Calculations on InGaSeTe (R3m) (+1% biaxial strain in the (0001) plane) with PBE+D4 (remark: without LO-TO splitting) yield a top zone-centre optical mode of 252 cm⁻¹.

Calculations on Ge3Si (P-3m1) with GGA-PBE yield a V/N of 23 A^3/atom.